First-principles data

Within r2SCAN+rVV10 with HSE06 band edges, a film of Te(10-10) [P3_121] on RbDyS2(10-14) [R-3m] (remark: 4f levels left out) is found to have a valence band offset ΔE_v (positive if lower in RbDyS2) of 1.14 eV and a conduction band offset ΔE_c (positive if lower in RbDyS2) of -1.59 eV.
Within r2SCAN meta-GGA, amorphous Ga0.9Y0.1O1.29N0.14 on GaN (remark: a learned potential made the glass) is found to have a gate dielectric density of 5.117 g/cc and an insulator ε_∞ of 3.684.
the ZnO(10-10)/CuZn interface was studied in r2SCAN meta-GGA, where its areal energy density of the interface equals 1.01 J/m2.
Within r2SCAN+rVV10 with HSE06 band edges, ZrSi(010) [Cmcm] on top of SrTiO3(100) [Pm-3m] (remark: this method failed a lab check: a barrier's change between two metals on one substrate) is found to have an electron barrier height of 0.33 eV and a hole barrier height of 3.01 eV.
NiSi2 on Si(001), with segregated Ga was studied in r2SCAN meta-GGA, where its areal energy density of the interface equals 0.48 J/m2.
I-42d ZnSnP2(101) on Pnnm RuAs2(001) was studied in r2SCAN+rVV10 with HSE06 band edges, where its valence band offset ΔE_v (positive if lower in RuAs2) equals -0.13 eV and its conduction band offset ΔE_c (positive if lower in RuAs2) equals 0.59 eV.
MnAl(001) [P4/mmm] on top of BaTiO3(11-20) [R3m] was studied in r2SCAN+rVV10 with HSE06 band edges (remark: this method failed a lab check: a barrier's change between two metals on one substrate), where its electron barrier height equals 0.28 eV and its hole barrier height equals 3.39 eV.
Within r2SCAN+rVV10, MoS2(0001) [P6_3/mmc] on top of CsBr(110) [Pm-3m] is found to have a work of separation (WoS) of 0.26 J/m2, a closest atomic contact across the interface of 3.52 Å and an interface dipole Δ of 0.27 eV.
Within r2SCAN+rVV10, ZnS(110) [F-43m] on top of MgSiN2(010) [Pna2_1] is found to have a work of separation (WoS) of 0.86 J/m2, a closest atomic contact across the interface of 1.98 Å and an interface dipole Δ of 0.72 eV.
TaPd3 on GaN(10-10) was studied in r2SCAN meta-GGA, where its areal energy density of the interface equals 1.30 J/m2.
Ag3Sn on β-Ga2O3(001) was studied in r2SCAN meta-GGA, where its areal energy density of the interface equals 1.36 J/m2.
Ag(111) on LaInO3(010) (orthorhombic perovskite structure) was studied in r2SCAN+rVV10, where its interface distance d_int equals 1.94 Å.
S_As at the interface of Al(001) with As-terminated GaAs(001) (1.56 × 10¹⁴ atoms per square centimeter) was studied in HSE06 hybrid DFT (remark: an idealized interface; the same calculation in r2SCAN failed its lab check on Si and Ge), where its energy difference ΔE (As site in the bulk-like region of GaAs minus main interfacial site) equals 1.01 eV, its energy of the impurity replacing As in the third atomic layer of GaAs with respect to the main interface site equals 0.36 eV and its energy difference ΔE for As-site substitution in the first GaAs atomic layer, measured from the main interface site equals 0.00 eV.
Pd3P on AlGaN2(0001) was studied in r2SCAN with HSE06 band edges (remark: this method failed its lab check), where its electron barrier height equals 1.82 eV and its hole barrier height equals 2.36 eV.
Within r2SCAN with hybrid band edges, the amorphous P0.8Ta0.2O2.5–GaN interface (remark: a learned potential made the glass; this method failed a lab check: barrier for electrons) is found to have a conduction band discontinuity (P0.8Ta0.2O2.5 relative to GaN) of 3.349 eV.
WN(0001) [P-6m2] on top of In6S7(001) [P2_1/m] was studied in r2SCAN+rVV10 with HSE06 band edges (remark: this method failed a lab check: a barrier's change between two metals on one substrate), where its electron barrier height equals 0.29 eV and its hole barrier height equals 0.41 eV.
(101)-oriented NiGe contact on (111)-oriented germanium, with indium substituted for germanium at the interface (1.79 × 10¹⁴ atoms per square centimeter) was studied in HSE06 hybrid DFT (remark: a coarse k-mesh; an idealized interface; the same calculation in r2SCAN failed its lab check), where its change in the conduction-band Schottky barrier with dopant segregation (doped − undoped) equals 0.11 eV.
Within HSE06 + SOC, an In0.25Al0.3125Ga0.4375As0.6875Sb0.3125/InP heterostructure on a (110) InP substrate is found to have a conduction band offset ΔE_c (positive if lower in In0.25Al0.3125Ga0.4375As0.6875Sb0.3125) of -0.247 eV, a valence band offset ΔE_v (positive if lower in InP) of 0.643 eV, a computed band gap of In0.25Al0.3125Ga0.4375As0.6875Sb0.3125 of 0.988 eV and a computed band gap of InP of 1.384 eV.
Within r2SCAN+rVV10, GaAs(110) [F-43m] on top of PdSe2(001) [Pbca] is found to have a work of separation (WoS) of 0.37 J/m2, a closest atomic contact across the interface of 2.88 Å and an interface dipole Δ of 0.21 eV.
the amorphous SiO2–Ge7Sn interface was studied in r2SCAN meta-GGA (remark: a learned potential made the glass; this method failed its lab check), where its gate dielectric density equals 2.308 g/cc and its insulator ε_∞ equals 2.179.
Within r2SCAN+rVV10, Co2MnSi(111) [Fm-3m] on top of CaMg2As2(0001) [P-3m1] (remark: this method failed a lab check: work of separation) is found to have a work of separation (WoS) of 1.98 J/m2.
Within HSE06 + SOC, MgSe0.6875Te0.3125/InAs on InAs(110) (remark: this method failed a lab check: barrier for electrons) is found to have a conduction band offset ΔE_c (positive if lower in MgSe0.6875Te0.3125) of -1.366 eV.
YbIn(100) [Pm-3m] on top of AlInAs2(001) [P-4m2] [zincblende (100)] was studied in r2SCAN+rVV10, where its closest atomic contact across the interface equals 2.89 Å and its interface dipole Δ equals -0.89 eV.
Fe(110) on LiTaO3(10−10) (lithium niobate structure) was studied in r2SCAN+rVV10 (remark: this method failed a lab check: a work of adhesion's change between two substrates), where its interfacial cleavage energy equals 1.59 J/m2, its W_ad (capped at 2γ_metal) equals 1.59 J/m2 and its equilibrium contact angle equals 116 °.